Task: estimate the LDA result for ordered Ga0.5Al0.5N [No. 8] (-0.8% biaxial strain in the (001) plane).
Answer: hole mass (harmonic mean over directions) 0.604 m_e

Task: estimate the HSE result for Cd2HgSeTe2 [Imm2].
Answer: calculated band gap 0.00 eV

Task: estimate the HISS result for PtFe2CoNi intermetallic [No. 99].
Answer: calculated band gap 0.00 eV

Q: What does GGA-PBEsol give for WRe4Al intermetallic [No. 216]?
A: The bulk modulus is 295 GPa.

Q: What does GGA-PBEsol give for TaCr8 intermetallic [No. 139]?
A: The density of states within about 0.2 eV of the Fermi level is 0.626 states/eV per atom.

Task: estimate the rev-vdW-DF2 result for ZrSnSe2Te2 [No. 10].
Answer: density of states within about 0.2 eV of the Fermi level 0.434 states/eV per atom, shear modulus (Hill average) 11.54 GPa, Young's modulus (Hill average) 30.68 GPa and Poisson's ratio (Hill average) 0.329

Task: estimate the r²SCAN result for the magnesium gallium nitride Mg2Ga6N [No. 225].
Answer: formation energy 0.21 eV/atom

Task: estimate the r²SCAN result for TiCr5Ge2 [P-4m2] (at 12 GPa).
Answer: lattice constant a 4.548 Å, lattice constant c 4.525 Å, density 8.039 g/cm³, mean distance to the nearest neighbour 2.307 Å and mean distance from the Cr site to its first shell of neighbours 2.622 Å

Task: estimate the HSE06+D3 result for C10H8As3O6Ta [No. 5].
Answer: calculated band gap 2.72 eV

Q: What does TM give for Pb2LiCuS2F2 [No. 115] (remark: doubtful: it includes the strain energy of another functional's geometry)?
A: The formation energy is -1.37 eV/atom.

Q: What does TASK give for AgMnInTe3 [Cm] (spins up-up-down)?
A: The net magnetic moment is 0.28 μB/atom.

Q: What does GFN1-xTB (tight binding) give for In4Ga2P5As [No. 156]?
A: The elastic constant C44 is 24.67 GPa, the Poisson's ratio (Hill average) is 0.322, the Vickers hardness (empirical estimate) is 4.072 GPa, the longitudinal speed of sound in a polycrystal is 4.729 km/s, the transverse speed of sound in a polycrystal is 2.425 km/s and the elastic Debye temperature is 276.6 K.

Q: What does PET-OMat-S (machine-learned potential) give for Mo2Fe3Al intermetallic [No. 123]?
A: The bulk modulus is 176 GPa.

Q: What does HISS give for IrAl8 intermetallic [No. 139]?
A: The volume is 15.2 Å³/atom.

Q: What does r²SCAN+D3(BJ) give for PtZr2S3Se3 [No. 146] (remark: doubtful)?
A: The mean electron effective mass is 1.13 m_e.

Task: estimate the GGA-PBEsol result for Ga7N2As3Sb2 [No. 160] (at 1 GPa).
Answer: density of states within about 0.4 eV of the Fermi level 0.160 states/eV per atom

Task: estimate the HSEsol result for Zr6C [P-31m].
Answer: calculated band gap 0.00 eV

Q: What does r²SCAN give for Ba4ZrTaRu2O12 [No. 166] (+1% biaxial strain in the (0001) plane)?
A: The density of states within about 0.4 eV of the Fermi level is 0.223 states/eV per atom, the spin polarisation near the Fermi level is -99.26 %, the largest spin moment on one atom is 0.954 μB, the energy relative to the unstrained cell is 2.073 meV/atom and the mean in-plane stress, positive in tension is 2.279 GPa.

Q: What does GGA-PBEsol give for the manganese gallium germanide Mn5Ga2Ge [No. 119] (+2% biaxial strain in the (001) plane) (remark: not the ground state; doubtful: the cells may be in different spin or electronic states, so their differences needn't come from the stated change)?
A: The lattice constant c is 13.85 Å, the density is 8.139 g/cm³, the mean distance to the nearest neighbour is 2.548 Å, the shortest distance from Mn to its first shell of neighbours is 2.536 Å, the longest distance from Mn to its first shell of neighbours is 2.678 Å and the strain normal to the (001) plane is -2.092 %.

Task: estimate the GGA-PBEsol result for Ga3Al2P4As [R3m] (on the lattice of In3Al2P4As).
Answer: hole mass (harmonic mean over directions) 0.147 m_e

Q: What does r²SCAN give for sulvanite-type Cu3NbTe4 [No. 215]?
A: The formation energy is -0.15 eV/atom.

Task: estimate the MS1 result for the hafnium tin platinum selenide HfSnPtSe6 [No. 156] (on the lattice of TiSnPtSe6).
Answer: calculated smallest direct gap 1.167 eV

Task: estimate the r²SCAN result for Ir2AgZn5 intermetallic [No. 139] (-1% uniaxial strain along [100]).
Answer: lattice constant c 7.450 Å, density 12.14 g/cm³, mean distance to the nearest neighbour 2.689 Å, shortest distance from Ir to its first shell of neighbours 2.689 Å, longest distance from Ir to its first shell of neighbours 2.756 Å and mean transverse strain 0.321 %

Q: What does PET-MAD-S 1.6 (machine-learned potential) give for antifluorite dimagnesium carbide (-2.25% biaxial strain in the (001) plane)?
A: The energy relative to the unstrained cell is 12.15 meV/atom and the mean in-plane stress, positive in tension is -6.749 GPa.